Calculated properties

Task: estimate the DFT (PBE) result for trigonal ZrTiSi2O8 [P321] (P321 ordered phase, 100% dissimilar pairs).
Answer: ΔE relative to the P3 configuration 0.053 meV per atom

Task: estimate the DFT (PBEsol) result for trigonal ordered Ge0.25Si0.75O2 [P312] (P312 ordered phase, 50% dissimilar pairs).
Answer: ΔE relative to the P3 configuration 0.071 meV per atom